DFT results

* ordered MgBr<sub>1.5</sub>Cl<sub>0.5</sub>, 2D form: r2SCAN mean distance to the nearest neighbour 2.589 Å, height between the outermost atoms 3.865 Å, lattice constant a 3.761 Å, lattice constant b 6.462 Å, mean distance from Cl to its 2 nearest neighbours 2.682 Å, mean distance from Br to its 2 nearest neighbours 2.606 Å
* wurtzite ZnTe (space group P63mc), (10-10) surface, 3.7 Å film: PBEsol ionization potential 5.38 eV [experiment: ZnTe (cubic): ionisation energy = 5.76 eV (298 K, photoelectric threshold)]